Crystal, Space group, Theory, Largest atom-resolved magnetic moment [μB], μ0M [T], Energy advantage of parallel spin alignment over the best alternative arrangement [meV per magnetic atom]
trigonal Ba8Mn2O9, P-3m1, r²SCAN, 3.24, 0.00, -566